First-principles data

- loss of one H atom from adsorbed CHC to the Ru(0001) surface, leaving C2* and H*, at a CO precoverage of 7.9 per nm², lateral cell area: 1.02 nm²: rev-vdW-DF2 C-H distance in the transition state (breaking bond) 1.46 Å, magnitude of the transition state's imaginary frequency (rigid slab) 994 cm-1, net Bader charge on the adsorbate in the transition state -0.80 e, zero-point correction to the forward barrier -0.18 eV